ordered ZnTe₀.₅Se₀.₅ in R3m
functional: r2SCAN+rVV10
calculated E_g (direct): 1.03 eV
expt.: ZnTe0.5Se0.5 (alloy, F-43m): band gap 2.12 eV